DFT results

crystal  symmetry  case  theory  electron work function [eV]
(10-12) Hf2TiC3 surface  P-3m1, trigonal  -  r2SCAN  4.3
Ca4Ga2N  I41/amd  (101) surface  r2SCAN  2.5
(01-12) Pd4Zn surface  R-3m, rhombohedral  -  r2SCAN  4.9
(110) Co2ZnSi surface  P4/mmm, tetragonal  -  r2SCAN  4.8
(121) Sr3Pd4Sb4 surface  Immm, orthorhombic  -  r2SCAN  3.5
Pd4AuB  C2/c  (20-1) surface  r2SCAN  5.2
(102) SrCu6Si2 surface  P4/mmm, tetragonal  -  r2SCAN  3.9
(010) ThAuAl2 surface  Cmcm, orthorhombic  -  r2SCAN  4.0
(-211) Ti4Nb3Mo2 surface  P-1, triclinic  -  r2SCAN  4.5
ZrTe5 (zirconium pentatelluride)  Cmcm, orthorhombic  (010) slab  r2SCAN+rVV10  4.4
Ti2VC2  C2/m  (101) surface  r2SCAN  4.0
(10-11) Ho5Tl4 surface  P63/mcm, hexagonal  -  r2SCAN  3.5
NiCu2  P-3m1  (01-11) surface  r2SCAN  4.9
(10-10) Zr5InBi3 surface  P63/mcm, hexagonal  -  r2SCAN  4.1
(201) CaPd4Ge2 surface  P42/mnm, tetragonal  -  r2SCAN  4.1
YIrGe  Pnma  (201) surface  r2SCAN+rVV10  3.6